Simulation summary

formula & symmetry & system & experiment & functional & remark & result \\
\hline
GaVTe4 & P2/m & -1.5% uniaxial strain along [001] & - & PW91 & - & calculated E$_{g}$ 0.00 eV \\
tetragonal CoLa$_{2}$SiO$_{6}$ & #123 & - & - & MACE-MPA-0 (machine-learned potential) & - & lowest Γ-point phonon frequency excluding acoustic modes (imaginary reported as negative) -164.7 cm-1 \\
YAl$_{4}$BN$_{6}$ & No. 156 & - & - & PBE & doubtful & hole eff. mass (directional harmonic avg.) 0.992 m_e \\
Pd4Au3Ag & C2/m & - & - & PBE & - & enthalpy of formation -0.07 eV per atom \\
In3GaTe2Se2 & F222 & -1.5% biaxial strain in the (010) plane & - & PBE & - & lattice parameter along the a axis 6.948 angstrom; unit cell dimension b 11.81 angstrom; length of lattice vector c 11.62 angstrom; density 5.759 g/cm^3; mean nearest-neighbour distance 2.905 angstrom; shortest center-to-vertex distance in the In coordination polyhedron 2.656 angstrom \\
trigonal ordered In$_{0.25}$Ga$_{0.75}$Se & #156 & - & - & PBE+D3(BJ) & - & V/N 25.6 Å3/atom \\
WPI & - & atomically thin sheet & - & LDA & doubtful & DOS near E$_{F}$ (about ±0.2 eV) 0.541 states/eV per atom \\
W2MoSi6 & C222 & +1% biaxial strain in the (001) plane, other dimensions held & - & r²SCAN & - & strain energy 4.321 meV/atom; average of the two in-plane principal stresses (tension taken as positive) 5.050 GPa \\
orthorhombic Zn$_{3}$Sn$_{2}$O$_{5}$ & #44 & - & - & r²SCAN & - & enthalpy of formation -1.50 eV per atom \\
orthorhombic Al$_{3}$Ga$_{3}$NSb$_{5}$ & #25 & - & - & PET-OMAD-S (machine-learned potential) & - & lowest Γ-point phonon frequency excluding acoustic modes (imaginary reported as negative) -78.57 cm-1 \\
monoclinic ordered Hf$_{0.5}$Ti$_{0.5}$Se$_{2}$ & #12 & (001)-plane biaxial strain: -0.75% & - & PBE+D3(BJ) & - & V/N 22.2 Å3/atom \\
rhombohedral Bi$_{2}$MnTe$_{4}$ & #166 & under uniaxial strain of +3% in the [11$\bar{2}$0] direction & - & LDA & not the ground state & magnetization M 0.71 μB/atom \\
monoclinic PtHfS$_{4}$ & #10 & (001)-plane biaxial strain: -0.8% & - & PBE+D3(BJ) & - & maximum distance from S to its first-shell neighbors 2.536 angstrom; strain perpendicular to the (001) plane 0.403 % \\
monoclinic Nb$_{3}$Ti$_{2}$HfC$_{5}$N & #8 & - & - & PBE & - & DOS near E$_{F}$ (about ±0.4 eV) 0.294 states/eV per atom \\
InSb$_{3}$Te$_{6}$ & - & atomically thin sheet & - & SCAN & doubtful: it includes the strain energy of another functional's geometry & enthalpy of formation -0.12 eV per atom \\
PbZnS2 & R-3m & - & - & r²SCAN+rVV10 & doubtful: the gap is so narrow that the bands may be inverted & CBM effective mass 0.22 m_e \\
orthorhombic MoIrO$_{5}$ & #38 & (001)-plane biaxial strain: +3% & - & SevenNet-l3i5 (machine-learned potential) & - & V/N 13.9 Å3/atom \\
rhombohedral SnBaCe$_{2}$O$_{6}$ & #146 & - & - & PBEsol & - & V/N 16.8 Å3/atom \\
cuprite (Cu$_{2}$O) & - & (001)-plane biaxial strain: +2.4% & unstrained Cu2O (Pn-3m): electron mass 0.99 m_e & MS2 & - & CBM effective mass 0.97 m_e \\
O1-NiO$_{2}$ & #164 & (0001) biaxial strain, ε$_{∥}$ = +1%, ε$_{⊥}$ = 0 & - & r²SCAN & - & calculated direct gap E$_{g}$,dir 1.385 eV \\
tetragonal ordered CeTe$_{0.5}$S$_{0.5}$ & #123 & - & - & PBEsol & doubtful & DOS near E$_{F}$ (about ±0.2 eV) 3.216 states/eV per atom; spin polarization P close to the Fermi level 62.92 % \\
orthorhombic NiPtCoFe & #47 & (001)-plane biaxial strain: -0.8% & - & SCAN & - & calculated E$_{g}$ 0.00 eV \\
cubic Fe$_{2}$CoO$_{4}$ & #227 & (001)-plane biaxial strain: -3% & - & rigid-ion Morse (force field) & - & strain energy 13.56 meV/atom; average of the two in-plane principal stresses (tension taken as positive) -7.335 GPa \\
trigonal LuLaO$_{3}$ & #156 & - & - & LDA & - & hole eff. mass (directional harmonic avg.) 1.155 m_e \\
HgZnSe2 & P3m1 & +1.6% biaxial strain in the (0001) plane, other dimensions held & - & r²SCAN & - & strain energy 4.769 meV/atom; average of the two in-plane principal stresses (tension taken as positive) 1.826 GPa \\
tetragonal SnTiPb$_{2}$O$_{6}$ & #123 & - & - & SevenNet-l3i5 (machine-learned potential) & - & enthalpy of formation -1.82 eV per atom \\
hexagonal Zn$_{2}$Ti & #194 & - & - & PBE & - & magnetization M 0.41 μB/atom \\
cubic Ir$_{3}$Mo & #221 & - & - & PBEsol & - & density 19.58 g/cm^3; mean nearest-neighbour distance 2.722 angstrom; lattice parameter along the a axis 3.850 angstrom; average of the 12 shortest interatomic distances from the Mo site 2.722 angstrom \\
spinel Sn3N4 & Fd-3m & at 6 GPa & Sn3N4 (γ, spinel, Fd-3m) at ambient pressure: band gap 1.55 eV & PBEsol & - & calculated E$_{g}$ 0.83 eV \\
Mg3SeTe2 & P-6m2 & - & - & PBE & without LO-TO splitting & maximum zone-center phonon frequency (no LO-TO splitting) 310 cm-1 \\
orthorhombic ZnAgPt$_{2}$ & #47 & - & - & WC & - & DOS near E$_{F}$ (about ±0.2 eV) 0.344 states/eV per atom; Fermi-surface average of v$_{F}$ 7.987 10⁵ m/s \\
CSi7 & Amm2 & - & - & PBEsol & - & DOS near E$_{F}$ (about ±0.2 eV) 0.111 states/eV per atom \\